First-principles data

Q: What does DFT-PBE give for orthorhombic ZrPtGe (space group Pnma)?
A: The bulk modulus B is 170 GPa.

Q: What does DFT-PBE give for tetragonal Li2USe2 (space group I4/mmm)?
A: The E_f is -0.96 eV atom⁻¹.